Task: estimate the MACE-MPA-0 (machine-learned potential) result for NbO$_{4}$Ti (space group P2$_{1}$).
Answer: lowest optical phonon frequency at Γ (imaginary shown as negative) 97.62 cm-1